When Rb2CaSnTe4 [I-42m, #121] is calculated with r2SCAN, the elastic stiffness c33 is 44.34 GPa, the elastic stiffness c44 is 5.83 GPa, the Poisson's ratio from the Hill-averaged bulk and shear moduli is 0.295, the longitudinal sound velocity vl (polycrystalline) is 2.427 km s⁻¹, the isotropic aggregate VS is 1.310 km s⁻¹ and the Debye temperature ΘD from the average sound velocity is 128.4 K.
When ScPt5P [P4/mmm] is calculated with HSE06, the elastic stiffness c33 is 385.4 GPa, the elastic stiffness c44 is 57.19 GPa, the Poisson's ratio from the Hill-averaged bulk and shear moduli is 0.341, the longitudinal sound velocity vl (polycrystalline) is 4.570 km s⁻¹, the isotropic aggregate VS is 2.243 km s⁻¹ and the Debye temperature ΘD from the average sound velocity is 301.4 K.
We ran rev-vdW-DF2 on Li2Bi2O2SSe [P4mm] and found that its elastic stiffness c33 is 86.30 GPa, its elastic stiffness c44 is 29.97 GPa, its Poisson's ratio from the Hill-averaged bulk and shear moduli is 0.276, its longitudinal sound velocity vl (polycrystalline) is 4.067 km s⁻¹, its isotropic aggregate VS is 2.263 km s⁻¹ and its Debye temperature ΘD from the average sound velocity is 291.0 K.
When Nb8Au [I4/mmm, #139] is calculated with r2SCAN, the elastic stiffness c33 is 259.5 GPa, the elastic stiffness c44 is 46.03 GPa, the Poisson's ratio from the Hill-averaged bulk and shear moduli is 0.380, the longitudinal sound velocity vl (polycrystalline) is 5.034 km s⁻¹, the isotropic aggregate VS is 2.217 km s⁻¹ and the Debye temperature ΘD from the average sound velocity is 284.8 K.
We ran r2SCAN on Sc4CAs2 [I4/mmm, #139] (on the lattice of Sc4CSb2) and found that its elastic stiffness c33 is 87.92 GPa, its elastic stiffness c44 is 37.15 GPa, its Poisson's ratio from the Hill-averaged bulk and shear moduli is 0.146, its longitudinal sound velocity vl (polycrystalline) is 5.232 km s⁻¹, its isotropic aggregate VS is 3.368 km s⁻¹ and its Debye temperature ΘD from the average sound velocity is 399.4 K.
When cuprous aluminum tetrabromide [I-4, #82] (on the lattice of CuGaBr4) is calculated with HSE06, the elastic stiffness c33 is 14.92 GPa, the elastic stiffness c44 is 7.34 GPa, the Poisson's ratio from the Hill-averaged bulk and shear moduli is 0.147, the longitudinal sound velocity vl (polycrystalline) is 1.846 km s⁻¹, the isotropic aggregate VS is 1.187 km s⁻¹ and the Debye temperature ΘD from the average sound velocity is 121.1 K.
We ran r2SCAN on Ba2GaAgO4 [P4/mmm, #123] and found that its elastic stiffness c33 is 149.3 GPa, its elastic stiffness c44 is 20.13 GPa, its Poisson's ratio from the Hill-averaged bulk and shear moduli is 0.333, its longitudinal sound velocity vl (polycrystalline) is 4.736 km s⁻¹, its isotropic aggregate VS is 2.370 km s⁻¹ and its Debye temperature ΘD from the average sound velocity is 311.1 K.
We ran PBEsol on Cs2ScI5 [P4/mmm, #123] and found that its elastic stiffness c33 is 34.34 GPa, its elastic stiffness c44 is 2.69 GPa, its Poisson's ratio from the Hill-averaged bulk and shear moduli is 0.306, its longitudinal sound velocity vl (polycrystalline) is 1.934 km s⁻¹, its isotropic aggregate VS is 1.022 km s⁻¹ and its Debye temperature ΘD from the average sound velocity is 93.77 K.
We ran r2SCAN on ReIr8 [I4/mmm] and found that its elastic stiffness c33 is 638.8 GPa, its elastic stiffness c44 is 285.9 GPa, its Poisson's ratio from the Hill-averaged bulk and shear moduli is 0.236, its longitudinal sound velocity vl (polycrystalline) is 5.603 km s⁻¹, its isotropic aggregate VS is 3.292 km s⁻¹ and its Debye temperature ΘD from the average sound velocity is 448.3 K.
When Ti2CoNiSi2 [R3m, #160] is calculated with PBEsol, the elastic stiffness c33 is 207.8 GPa, the elastic stiffness c44 is 37.67 GPa, the Poisson's ratio from the Hill-averaged bulk and shear moduli is 0.369, the longitudinal sound velocity vl (polycrystalline) is 6.414 km s⁻¹, the isotropic aggregate VS is 2.920 km s⁻¹ and the Debye temperature ΘD from the average sound velocity is 403.6 K.
When ordered MgS0.5Te0.5 [I-42d, #122] is calculated with PBEsol, the elastic stiffness c33 is 56.17 GPa, the elastic stiffness c44 is 22.01 GPa, the Poisson's ratio from the Hill-averaged bulk and shear moduli is 0.359, the longitudinal sound velocity vl (polycrystalline) is 4.556 km s⁻¹, the isotropic aggregate VS is 2.139 km s⁻¹ and the Debye temperature ΘD from the average sound velocity is 237.8 K.
We ran rev-vdW-DF2 on Hf3SnS7Se [P3m1, #156] and found that its elastic stiffness c33 is 36.72 GPa, its elastic stiffness c44 is 10.79 GPa and its Poisson's ratio from the Hill-averaged bulk and shear moduli is 0.221.